DFT results

At the HSE06 hybrid DFT level, a Zn atom (bonded to 4 O at 1.91 to 2.09 Å; 2.5 Å into the amorphous InGaZn4O7 from the interface) in a stack of HfO2 on InGaZn4O7 (both amorphous) (remark: one small model of the interface) shows an intrinsic-atomic-orbital (IAO) charge of Zn (ground state) of 1.48 e.